aqueous [In(H3SiO4)2(H2O)4]⁺, octahedral, singlet, ligand bound by 2 O, protonated at O ×6; ligand, in any protonation state: silicate / B3LYP-D4/C-PCM with no outer waters / O-H bond length of the most positive H 0.973 Å / zero-point energy 512.2 kJ/mol / coordination number of In 6
[Hf(C$_2$H$_3$O$_2$)(OH)$_5$]2− in water, distorted pentagonal bipyramidal, singlet, ligand bound by 2 carboxyl O; ligand, in any protonation state: acetate / B3LYP-D4/C-PCM with no outer waters / O-H bond length of the most positive H 0.966 Å / zero-point energy 293.4 kJ/mol / coordination number of Hf 7
aqueous [Fe(C6H4O2)2(H2O)2]⁻, distorted octahedral, sextet, ligand bound by 4 phenolic O; ligand, in any protonation state: catecholate / B3LYP-D4/C-PCM with no outer waters / O-H bond length of the most positive H 0.971 Å / zero-point energy 580.4 kJ/mol / coordination number of Fe 6
[Ru(NH$_3$)$_2$(OH)(H$_2$O)$_3$]2+ in water, oct., spin mult. 2 / B3LYP-D4/C-PCM with no outer waters / O-H bond length of the most positive H 0.972 Å / zero-point energy 442.2 kJ/mol / coordination number of Ru 6